Calculated properties

formula & symmetry & functional & elastic constant C44 [GPa] & polycrystalline Poisson's ratio ν (Hill average) & polycrystalline longitudinal sound velocity [km s⁻¹] & transverse sound velocity v_t of the polycrystalline aggregate [km s⁻¹] & Debye characteristic temperature from elastic data [K] \\
\hline
Sc3O & P63/mcm & PBEsol & 55.27 & 0.235 & 6.720 & 3.956 & 500.8 \\